Computed values

crystal; case; functional; remark; average defect-induced change in the initial-state O 1s binding energy of the same atoms [eV]
amorphous indium gallium zinc oxide with an atomic ratio of In:Ga:Zn = 5:1:6; "11 non-hydroxyl O atoms (those within 4 Å of the defect) at interstitial H (charge -1; as a hydroxyl; nearest metals Zn at 2.6 Å, In at 2.7 Å, Ga at 2.8 Å, Zn at 2.8 Å and In at 2.8 Å)"; DFT (r2SCAN); "not checked against measurements; a learned potential made the glass; it may ionize in a larger cell; metals trap two of the electrons, and in HSE06 such forms are almost never as stable as charge +1; without the cell's charged background, about 0.2 eV higher per unit of positive charge"; -0.02
amorphous indium gallium zinc oxide with an atomic ratio of In:Ga:Zn = 2:1:3; "14 O atoms (those within 4 Å of the defect) at an O vacancy holding one H (charge -1; as H on metal; the missing O was bonded to 3 In; nearest metals In at 2.1 Å, In at 2.6 Å, In at 2.6 Å, Ga at 2.6 Å and Ga at 3.1 Å)"; DFT (r2SCAN); "not checked against measurements; a learned potential made the glass; the structure isn't a minimum in HSE06; it may ionize in a larger cell; metals trap two of the electrons, and in HSE06 such forms are almost never as stable as charge +1; without the cell's charged background, about 0.2 eV higher per unit of positive charge"; -0.05
amorphous indium gallium oxide with an atomic In:Ga ratio of 2:1; "14 O atoms (those within 4 Å of the defect) at an O vacancy (charge 0; the missing O was bonded to 1 In and 2 Ga; nearest metals Ga at 1.5 Å, In at 2.1 Å, Ga at 2.1 Å, In at 3.0 Å and In at 3.5 Å)"; DFT (r2SCAN); "not checked against measurements; a learned potential made the glass"; 0.07
amorphous indium gallium zinc oxide with an atomic ratio of In:Ga:Zn = 4:1:1; "11 O atoms (those within 4 Å of the defect) at an O vacancy (charge 0; the missing O was bonded to 2 In and 1 Ga; nearest metals Ga at 1.6 Å, In at 1.8 Å, In at 2.5 Å, In at 3.3 Å and In at 3.5 Å)"; DFT (r2SCAN); "not checked against measurements; a learned potential made the glass"; 0.04
amorphous Ga2O3; "13 non-hydroxyl O atoms (those within 4 Å of the defect) at interstitial H (charge -1; as a hydroxyl; nearest metals Ga at 2.5 Å, Ga at 2.5 Å, Ga at 2.7 Å, Ga at 3.2 Å and Ga at 3.2 Å)"; DFT (r2SCAN); "not checked against measurements; a learned potential made the glass; metals trap two of the electrons; without the cell's charged background, about 0.2 eV higher per unit of positive charge"; -0.11
amorphous gallium zinc oxide with an atomic Ga:Zn ratio of 5:1; "14 non-hydroxyl O atoms (those within 4 Å of the defect) at interstitial H (charge +1; as a hydroxyl; nearest metals Ga at 2.3 Å, Ga at 2.4 Å, Ga at 2.6 Å, Zn at 2.6 Å and Ga at 3.1 Å)"; DFT (r2SCAN); "not checked against measurements; a learned potential made the glass; without the cell's charged background, about 0.2 eV higher per unit of positive charge"; 0.16
amorphous InGaZnO4 (cooled at 270 K/ps); "12 O atoms (those within 4 Å of the defect) at an O vacancy (charge +2; the missing O was bonded to 1 In, 1 Ga and 1 Zn; nearest metals Zn at 1.9 Å, In at 2.2 Å, Zn at 2.5 Å, Ga at 3.1 Å and Zn at 3.4 Å)"; DFT (r2SCAN); "not checked against measurements; a learned potential made the glass; includes a lasting rearrangement of the glass; without the cell's charged background, about 0.2 eV higher per unit of positive charge"; 0.26
amorphous indium gallium zinc oxide with an atomic ratio of In:Ga:Zn = 3:1:2; "12 non-hydroxyl O atoms (those within 4 Å of the defect) at interstitial H (charge -1; as a hydroxyl; nearest metals Ga at 2.6 Å, In at 2.7 Å, In at 2.7 Å, Zn at 2.8 Å and Zn at 2.8 Å)"; DFT (r2SCAN); "not checked against measurements; a learned potential made the glass; metals trap two of the electrons, and in HSE06 such forms are almost never as stable as charge +1; includes a lasting rearrangement of the glass; without the cell's charged background, about 0.2 eV higher per unit of positive charge"; -0.12
amorphous indium gallium zinc oxide with an atomic ratio of In:Ga:Zn = 3:2:1; "13 non-hydroxyl O atoms (those within 4 Å of the defect) at interstitial H (charge +1; as a hydroxyl; nearest metals Zn at 2.4 Å, In at 2.5 Å, Zn at 2.5 Å, Ga at 2.6 Å and Zn at 2.7 Å)"; DFT (r2SCAN); "not checked against measurements; a learned potential made the glass; without the cell's charged background, about 0.2 eV higher per unit of positive charge"; 0.17
amorphous indium gallium zinc oxide with an atomic ratio of In:Ga:Zn = 2:1:2; "10 O atoms (those within 4 Å of the defect) at interstitial H (charge -1; as H on metal; nearest metals Zn at 1.7 Å, Zn at 1.8 Å, In at 3.0 Å, Ga at 3.0 Å and In at 3.2 Å)"; DFT (r2SCAN); "not checked against measurements; a learned potential made the glass; usually not the lowest form at this charge; without the cell's charged background, about 0.2 eV higher per unit of positive charge"; -0.03
amorphous indium gallium oxide with an atomic In:Ga ratio of 1:2; "14 O atoms (those within 4 Å of the defect) at interstitial H (charge -1; as H on metal; nearest metals Ga at 1.8 Å, In at 2.0 Å, In at 2.7 Å, Ga at 3.2 Å and In at 3.4 Å)"; DFT (r2SCAN); "not checked against measurements; a learned potential made the glass; usually not the lowest form at this charge; without the cell's charged background, about 0.2 eV higher per unit of positive charge"; -0.18
amorphous indium gallium zinc oxide with an atomic ratio of In:Ga:Zn = 1:4:1; "16 O atoms (those within 4 Å of the defect) at an O vacancy holding one H (charge -1; as H on metal; the missing O was bonded to 3 Ga and 1 Zn; nearest metals Ga at 1.5 Å, Ga at 1.8 Å, Zn at 2.2 Å, Ga at 2.4 Å and Zn at 3.4 Å)"; DFT (r2SCAN); "not checked against measurements; a learned potential made the glass; it may ionize in a larger cell; metals trap two of the electrons, and in HSE06 such forms are almost never as stable as charge +1; without the cell's charged background, about 0.2 eV higher per unit of positive charge"; -0.15